DFT results

| Formula | Symmetry | Case | Theory | Remark | A$_{iso}$(¹¹⁵In) [MHz] | b(¹¹⁵In) (A∥ = a + 2b) [MHz] |
|---|---|---|---|---|---|---|
| bixbyite In2O3 | Ia-3 | N on O's site next to Si on In's site, charge +1, spin 1/2, on the In site with 6 O at a mean 2.19 Å, about C1 symmetry, nucleus: In with 1 N at 2.08 Å and 5 O at 2.16 to 2.48 Å, 2.08 Å from the atom with the most spin | r²SCAN on HSE06 geometries | this charge is never the stable one; the isotropic part lacks core polarization | -265 | -3.68 |